Calculated properties

Rh7Zn (Fm-3m) | r²SCAN (remark: doubtful) | N(E) within ~0.2 eV of E$_{F}$ 1.117 states/eV per atom
hexagonal Ga$_{2}$Ti$_{3}$Zr$_{3}$ (P$\bar{6}$m2) | r2SCAN-L (remark: doubtful: the average over energy may be far from the value at the Fermi level itself, and can even change the other way) | N(E) within ~0.2 eV of E$_{F}$ 0.854 states/eV per atom
monoclinic MgAu$_{3}$Mn (P2$_{1}$/m), on the lattice of MnAu3Al | GGA-PBEsol | N(E) within ~0.2 eV of E$_{F}$ 0.372 states/eV per atom | spin polarization near E$_{F}$ -17.52 % | highest spin magnetic moment among all atomic sites 3.775 μB
Ni2CuAl4 (R3m) | r²SCAN | N(E) within ~0.2 eV of E$_{F}$ 0.422 states/eV per atom
tetragonal AlGaInAs$_{3}$ (I4mm) | GGA-PBEsol | N(E) within ~0.2 eV of E$_{F}$ 0.341 states/eV per atom
monoclinic Ni$_{2}$Pd$_{3}$ (C2/c), no spin | r²SCAN | N(E) within ~0.2 eV of E$_{F}$ 2.549 states/eV per atom | total energy relative to the FM-initialised calculation 245.9 meV per Ni atom
tetragonal aluminium(I) oxide (I4$_{1}$/amd) | OFR2 | N(E) within ~0.2 eV of E$_{F}$ 0.041 states/eV per atom
AuSb4 (I41/a) | SCAN+rVV10 | N(E) within ~0.2 eV of E$_{F}$ 0.507 states/eV per atom
tetragonal PdPt$_{5}$ (P4/mmm) | r2SCAN+rVV10 | N(E) within ~0.2 eV of E$_{F}$ 1.739 states/eV per atom
monoclinic Cu$_{4}$Ag$_{3}$Co (P2/m) | LDA | N(E) within ~0.2 eV of E$_{F}$ 0.608 states/eV per atom | spin polarization near E$_{F}$ -51.61 % | highest spin magnetic moment among all atomic sites 1.472 μB
rhombohedral AlMo$_{3}$Nb$_{3}$V (R3) | GGA-PBEsol | N(E) within ~0.2 eV of E$_{F}$ 0.698 states/eV per atom
Ca2ZnCuO4 (Cmmm) | r²SCAN | N(E) within ~0.2 eV of E$_{F}$ 0.078 states/eV per atom